We ran r2SCAN+rVV10 on SiHMe3 adsorbed on fluorinated rutile TiO2(110), with 5.2 terminal F and 5.2 bridging F per nm² (coverage 0.87 per nm², intact) (remark: the surface is metastable, as it has a lower form; at best metastable, as a reacted form is lower in r2SCAN+rVV10) and found that its minimum nonbonded H(ads)···Ti(surf) distance is 3.52 Å.